Calculations on an isolated slab with 8 metal-atom layers built from bulk P42/nmc HfO2 in the (100) orientation (indexed using lattice constants 3.6 × 3.6 × 5.2 Å, double-sided O adsorption as peroxo species, +3 O per face per lateral cell of 37 Å²) with r2SCAN+rVV10 (remark: the same calculation in HSE06 missed its lab check; it may have no barrier to the lower form; only metastable; the k-mesh can miss a band edge) yield an ionisation energy from the bulk band edge (face with the higher vacuum level) of 9.05 eV and a bulk-referenced ionization potential on the side with the lower vacuum level of 8.65 eV.

With RPBE//rev-vdW-DF2, we obtain for the reaction CH3O* → CH3* + O* on W(110) (remark: not checked against measurements) a reaction energy with each species adsorbed separately of -1.54 eV.